compound & system & theory & remark & result \\
\hline
hydroxylated hexagonal La2O3(0001), with 10.0 OH per nm² & Ta atom (in C6H18N3Ta; bonded to 3 N, and to 3 O of the surface) of the adsorbed product of the step O-H* + O-Ta(NMe2)4* → (O)2Ta(NMe2)3* + HNMe2 (earlier: Ta(NMe2)5 binds at O-H and loses NMe2 as HNMe2), coverage 0.83 per nm² & PBEsol ΔSCF on r2SCAN+rVV10 geometries & its lab check passed, but had no case like this; one of several forms of this termination; the surface is metastable, as it has a lower form; its calibration, in a metal, may not carry over; the product may have lower forms; a little less sure, as it converged slowly; less sure for a transition metal in a compound & BE(Ta 4f7/2) relative to E$_{vac}$ of the surface prior to adsorption (single-line experimental calibration) 27.65 eV \\
pristine (0001) facet of α-phase Al$_{2}$O$_{3}$ & Ta atom (bonded to 5 F, and to 3 O of the surface) of intact adsorbed TaF5, 0.73 nm⁻² coverage & r2SCAN ΔSCF on r2SCAN+rVV10 geometries & its lab check passed, but had no case like this; its calibration, in a metal, may not carry over; less sure, as electrons probably drifted into a level that the hole pulls down; less sure for a transition metal in a compound & BE(Ta 4f7/2) relative to E$_{vac}$ of the surface prior to adsorption (single-line experimental calibration) 33.33 eV \\
bare θ-TaN(0001), ending in Ta & surface Ta atom (bonded to 3 N, and to 2 O and C of the adsorbate; 0.1 Å above the adsorbate-free surface's top heavy atom) beside reacted HCOOH (split into CH2O (on Ta) and O (on Ta)), coverage 1.12 per nm² & PBEsol ΔSCF on r2SCAN+rVV10 geometries & its lab check passed, but had no case like this; the surface is metastable, as it has a lower form; its calibration, in a metal, may not carry over; other products may be lower & E$_{B}$(Ta 4f7/2) (E$_{F}$ = 0, calibrated to one experimental line) 23.20 eV \\
amorphous Ta2O5 with 4.7 OH per nm² & surface Ta atom (bonded to 6 O, and to O of the adsorbate; 3.7 Å below the adsorbate-free surface's top heavy atom) beside the adsorbed product of the step O-Hf(C5H5)(NMe2)2* + H2O → O-Hf(C5H5)(NMe2)(OH)* + HNMe2 (earlier: HfCp(NMe2)3 binds at O-H and loses NMe2 as HNMe2), coverage 0.79 per nm² & HSE06 ΔSCF on r2SCAN+rVV10 geometries & its lab check passed, but had no case like this; one small patch, and a learned potential made the glass; the surface is metastable, as it has a lower form; its calibration, in a metal, may not carry over; the product may have lower forms; less sure for a transition metal in a compound & BE(Ta 4f7/2) relative to E$_{vac}$ of the surface prior to adsorption (single-line experimental calibration) 31.08 eV \\
bare Ta(110) & surface Ta atom (bonded to 10 Ta, and to O of the adsorbate; 0.1 Å above the adsorbate-free surface's top heavy atom; one of 4 alike) beside reacted O2 (split into 2 × O (on Ta)), coverage 0.81 per nm² & r2SCAN ΔSCF on r2SCAN+rVV10 geometries & other products may be lower & E$_{B}$(Ta 4f7/2) (E$_{F}$ = 0, calibrated to one experimental line) 22.32 eV; Ta 4f7/2 chemical shift referenced to the substrate's own Ta 4f7/2 line 0.76 eV; initial-state part of BE(Ta 4f7/2) − BE(substrate Ta 4f7/2) 0.85 eV; final-state (screening) contribution to the Ta 4f7/2 binding energy shift from the substrate line -0.09 eV \\
bare TiN(100) & Ta atom (in C12H29N3Ta; bonded to 3 N, and to N of the surface) of the adsorbed product of the step Ta(NtBu)(NEt2)3 → Ta(NtBu)(NEt2)2* + NEt2*, coverage 0.86 per nm² & r2SCAN ΔSCF on r2SCAN+rVV10 geometries & its lab check passed, but had no case like this; its calibration, in a metal, may not carry over; the product may have lower forms; less sure for a transition metal in a compound & E$_{B}$(Ta 4f7/2) (E$_{F}$ = 0, calibrated to one experimental line) 24.05 eV \\
bare W(110) surface & Ta atom (bonded to 5 N, and to 3 W of the surface) of intact adsorbed Ta(NMe2)5, 0.88 nm⁻² coverage & PBEsol ΔSCF on r2SCAN+rVV10 geometries & its lab check passed, but had no case like this; partly dissociated, with a bond stretched by over 18%; its calibration, in a metal, may not carry over; at best metastable, as a reacted form is lower; less sure for a transition metal in a compound & E$_{B}$(Ta 4f7/2) (E$_{F}$ = 0, calibrated to one experimental line) 23.61 eV \\